When CaYInCl6 (P-31c) is calculated with r²SCAN, the r2SCAN gap without the coupling is 3.76 eV.
When vanadium(III) sulphate (C2/c) is calculated with r2SCAN+U, the energy above hull is 59 meV/atom and the density is 3.24 g/cm³.